r2SCAN+rVV10 gives an unsupported (011) nanosheet comprising 8 cationic layers of orthorhombic Pca21-Hf0.5Zr0.5O2 (polar c axis, alternating Hf and Zr planes, under +1.5% biaxial strain, clean surfaces) (remark: not checked against measurements) a bulk energy change from the unstrained monoclinic (P21/c) phase to the parent crystal at the slab's strain of 55.8 meV per cation.